Computed values

Within HSE, tetragonal FrCsAt2 in P4/mmm (ε_biax = +1.6% in the (001) plane) is found to have a calculated minimum direct band gap of 3.455 eV.
Within r2SCANh, rhombohedral ordered In0.5Al0.5As0.75P0.25 in R3m is found to have a calculated minimum direct band gap of 1.680 eV.